First-principles data

When BTaO4 (I41/amd, tetragonal) is calculated with mBJ, the calculated electronic band gap is 4.90 eV.
We ran optB88-vdW on TaHfMo4 (P-3m1) and found that its E_f is -0.06 eV per atom.
We ran DFT (PBEsol) on SnSr4Se5 (R-3m, rhombohedral) and found that its volume is 29.2 Å³ per atom.
We ran MACE-MPA-0 (machine-learned potential) on AuMoV2 (P4/nmm, tetragonal) and found that its volume is 15.1 Å³ per atom.
We ran DFT (PBEsol) on AlB2N3 (I-4m2) (+0.75% biaxial strain in the (110) plane) and found that its strain energy is 1.416 meV per atom and its mean in-plane stress (negative in compression) is 4.232 GPa.
We ran BEEF-vdW on CuRh (R-3m, rhombohedral) and found that its E_f is 0.06 eV per atom.
When Pb2Y5O12 (C2/m, monoclinic) is calculated with r2SCAN meta-GGA, the calculated density is 6.465 g/cm³, the mean nearest-neighbour (NN) spacing is 2.205 Å, the lattice constant a is 12.57 Å, the b lattice parameter is 6.110 Å, the cell parameter along the c axis is 7.382 Å and the cell angle beta (conventional cell) is 107.8 degrees.
We ran r2SCAN meta-GGA on Hg2Zn3CdS5Se (Cm, monoclinic) and found that its softest optical mode frequency at q = 0 (negative if unstable) is 13.87 cm⁻¹.